## intermetallic Fe$_2$Co$_3$ (C2/m), (001) surface plane, d$_{slab}$ = 4.0 Å
PBEsol results
⟨d$_{NN}$⟩: 2.314 angstrom
slab thickness between the outermost nuclei: 2.763 angstrom
shortest interatomic distance: 2.292 angstrom

## α-cristobalite-like carbon dioxide, (100) surface plane, d$_{slab}$ = 6.1 Å
PBE results
⟨d$_{NN}$⟩: 1.291 angstrom
slab thickness between the outermost nuclei: 7.056 angstrom
shortest interatomic distance: 1.186 angstrom

## hafnium titanium nitride (HfTiN$_2$) (P4/mmm), (110) surface plane, d$_{slab}$ = 6.6 Å
PBEsol results
⟨d$_{NN}$⟩: 2.124 angstrom
slab thickness between the outermost nuclei: 4.562 angstrom
shortest interatomic distance: 1.996 angstrom

## Nb$_2$AsP (Imm2), (010) surface plane, d$_{slab}$ = 6.8 Å
PBEsol results
⟨d$_{NN}$⟩: 2.493 angstrom
slab thickness between the outermost nuclei: 5.542 angstrom
shortest interatomic distance: 2.451 angstrom